Calculated properties

1. Lu (P63/mmc): DFT (r2SCAN) mean Bader basin volume (Lu) 29.0 Å³
2. tetragonal Cu₃SnS₄: DFT (r2SCAN) unscreened plasma energy of free electrons 2.93 eV, lowest plasmon 1.26 eV, width of clear window above plasmon 0.34 eV, sunlight absorbed by an opaque piece 69 %, daylight through a 10 nm film 65 %, width of hyperbolic range 0.00 eV
3. NaInBr2 (Fd-3m): r2SCAN+rVV10 calculated least direct gap 3.14 eV
4. BaCaAu (P21/c): DFT (r2SCAN) plasma frequency 2.27 eV, rms Fermi velocity 3.27 ×10⁵ m/s, resistivity times mean free path 32.8 ×10⁻¹⁶ Ω m², lowest plasma frequency 2.12 eV, highest plasma frequency 2.54 eV, resistivity times mean free path along best axis 26.4 ×10⁻¹⁶ Ω m²
5. Br8 Cr1 K1 Sn2 (P-1, #2): r2SCAN+U+rVV10 magnetisation 0.093 T
6. Cd1 Np1 O6 Pb2 (P2₁/c, #14): r2SCAN+U electrons per atom (filled shells, Np 6d) 1.7, band centre from the valence band top (filled shells, Np 6d) -3.79 eV, electrons per atom (filled shells, Np 5f) 3.6, band centre from the valence band top (filled shells, Np 5f) -1.50 eV, electrons per atom (filled shells, O 2p) 4.8, band centre from the valence band top (filled shells, O 2p) -2.24 eV
7. Na2 Pa1 Pu1 Se4 (P2/m, #10): r2SCAN+rVV10 states at the Fermi level per eV per atom of its element (Pa 6d) 0.36, states at the Fermi level per eV per atom of its element (Pa 5f) 1.18, states at the Fermi level per eV per atom of its element (Pu 6d) 0.18, states at the Fermi level per eV per atom of its element (Pu 5f) 1.30, states at the Fermi level per eV per atom of its element (Se 4p) 0.036
8. Cl5 Pu1 Rb2 (Pnma, #62): r2SCAN+U field gradient Vzz (Rb) -1.99 ×10²¹ V/m², field gradient's asymmetry (Rb) 0.99, quadrupole coupling size (Rb) 6.43 MHz, highest NQR line (Rb) 3.70 MHz
9. Ba3Au8Zn3 (C2/m): DFT (r2SCAN) nearest neighbours (Au–Zn) 2.56 Å, nearest neighbours (Ba–Au) 3.17 Å
10. V2Sb (I4/mmm): DFT (r2SCAN) electrons per atom (filled shells, V 3d) 3.9, band centre from the Fermi level (filled shells, V 3d) -1.53 eV, electrons per atom (filled shells, Sb 5s) 1.6, band centre from the Fermi level (filled shells, Sb 5s) -9.96 eV, electrons per atom (filled shells, Sb 5p) 3.9, band centre from the Fermi level (filled shells, Sb 5p) -3.34 eV
11. Ca1 O2 Zn1 (Pna2₁, #33): GW (G₀W₀@r2SCAN) calculated least direct gap 4.39 eV, quasiparticle weight at valence top 0.76, quasiparticle weight at conduction bottom 0.84, calculated band gap with spin-orbit coupling 4.39 eV, calculated least direct gap with spin-orbit coupling 4.39 eV
12. As5 Fe12 (R32, #155): DFT (r2SCAN) electrons per atom (filled shells, Fe 3d) 6.7, band centre from the Fermi level (filled shells, Fe 3d) -2.90 eV, electrons per atom (filled shells, As 4s) 1.7, band centre from the Fermi level (filled shells, As 4s) -12.55 eV, electrons per atom (filled shells, As 4p) 4.0, band centre from the Fermi level (filled shells, As 4p) -5.06 eV
13. Y8Sc (I4/mmm): DFT (r2SCAN) (remark: metallic, and in good metals electrons carry most of the heat) bulk over shear modulus 1.73, longitudinal sound speed 4.01 km/s, transverse sound speed 2.29 km/s, mean sound speed 2.55 km/s, Debye temperature 237 K, minimum lattice thermal conductivity 0.47 W/(m K)
14. Ga1 Ni4 Zn3 (Pmma, #51): DFT (r2SCAN) interband ε2 (3 eV) 6.4, interband ε2 (5 eV) 8.5
15. Cu1 Ge1 Ho1 (P6₃/mmc, #194): DFT (r2SCAN) resistivity times mean free path along worst axis 81.6 ×10⁻¹⁶ Ω m²
16. Hf2 Pd2 Zr1 (P4/mbm, #127): DFT (r2SCAN) electrons per atom (filled shells, Hf 5d) 2.9, band centre from the Fermi level (filled shells, Hf 5d) -2.24 eV, electrons per atom (filled shells, Zr 4d) 3.0, band centre from the Fermi level (filled shells, Zr 4d) -1.44 eV, electrons per atom (filled shells, Pd 4d) 9.1, band centre from the Fermi level (filled shells, Pd 4d) -4.03 eV